At the rVV10 level, TiSeHI [R3m, rhombohedral] shows a mean atomic volume of 19.3 Å^3/atom. At the DFT-r2SCAN level, titanium aluminum antimonide (Ti4AlSb) [P-1, triclinic] shows a mean atomic volume of 17.3 Å^3/atom. According to DFT-r2SCAN, L1₁-ordered CuPt (+1.5% biaxial strain in the (11-20) plane) has a mean atomic volume of 13.9 Å^3/atom. At the DFT-r2SCAN level, NbSbP2O10 [P4mm, tetragonal] (-0.8% biaxial strain in the (001) plane) shows a mean atomic volume of 11.5 Å^3/atom. At the DFT-r2SCAN level, TaHfSi2O7 [C2, monoclinic] shows a mean atomic volume of 11.8 Å^3/atom. At the HSE12s+SOC level, Ni2HfGe2 [I4/mmm] shows a mean atomic volume of 14.4 Å^3/atom. According to SevenNet-l3i5 (machine-learned potential), Rb5AgC2O6F2 [Pm] has a mean atomic volume of 19.7 Å^3/atom. According to DFT-PBEsol, Zr2FeRh intermetallic [Cmmm, orthorhombic] (remark: doubtful: it relaxed to a cell whose proportions differ from the given one's by over 8%) has a mean atomic volume of 16.3 Å^3/atom.